Simulation summary

LDA predicts that Ge3Si (P-6m2) (+3% uniaxial strain along [0001], other dimensions held) has an energy relative to the unstrained cell of 9.778 meV/atom and a uniaxial stress, positive in tension of 4.631 GPa.

GGA-PBE gives monoclinic HfO₂ (ε_biax = +1% in the (001) plane) (remark: doubtful) an energy relative to the unstrained cell of 2.725 meV/atom.

MACE-MPA-0 (machine-learned potential) predicts that tetragonal Pb₂RuNbO₆ (P4/mmm, tetragonal) (ε_biax = +2% in the (001) plane) has an energy relative to the unstrained cell of 8.297 meV/atom and a mean in-plane stress, positive in tension of 4.784 GPa.

PBE+D3(BJ) gives SnSSe (P63mc) (-0.8% biaxial strain in the (0001) plane) an energy relative to the unstrained cell of 1.314 meV/atom and a mean in-plane stress, positive in tension of -1.088 GPa.

GGA-PBEsol predicts that tetragonal Si₅C₃Ge₂ (I4̄m2, tetragonal) (+1.2% axial strain in the [001] direction) (remark: doubtful) has an energy relative to the unstrained cell of 1.060 meV/atom.

rev-vdW-DF2 gives SnPbSeTe (P4/mmm) (+1.5% uniaxial strain along [001]) an energy relative to the unstrained cell of 2.369 meV/atom and a uniaxial stress, positive in tension of 1.522 GPa.

PET-OMAD-S (machine-learned potential) gives hexagonal Ti₂PbC (P6₃/mmc, hexagonal) (under biaxial strain of +1.5% in the (0001) plane, other dimensions fixed) an energy relative to the unstrained cell of 6.848 meV/atom and a mean in-plane stress, positive in tension of 4.637 GPa.

LDA gives trigonal ordered In₀.₅Al₀.₅N (P3m1, trigonal) (-1% axial strain in the [0001] direction) an energy relative to the unstrained cell of 1.180 meV/atom and a uniaxial stress, positive in tension of -2.985 GPa.